Computed values

Task: estimate the r²SCAN result for the (111) surface of Na3In(PO4)2 (C2/m) (ending in half a plane of Na over O).
Answer: energy of occupied surface states above the valence band maximum 0.31 eV, empty surface state depth below E_C 0.15 eV and tensile surface stress τ averaged over in-plane directions 0.7 N/m

Q: What does r²SCAN give for the (0001) La2MgRuO6 surface (#148) (terminated by a half-occupied layer of Mg over LaO3)?
A: The energy of occupied surface states above the valence band maximum is 0.10 eV and the tensile surface stress τ averaged over in-plane directions is 0.6 N/m.

Task: estimate the r²SCAN result for the (111) alpha-ruthenium tetraphosphide surface (#14) (terminated by P over 2 P, P and 2 Ru).
Answer: energy of occupied surface states above the valence band maximum 0.10 eV, empty surface state depth below E_C 0.72 eV and tensile surface stress τ averaged over in-plane directions 0.4 N/m

Q: What does r²SCAN give for the (100) surface of CoSbS (Pbca) (ending in SbS over Co)?
A: The energy of occupied surface states above the valence band maximum is 0.16 eV, the empty surface state depth below E_C is 0.35 eV and the tensile surface stress τ averaged over in-plane directions is -0.1 N/m.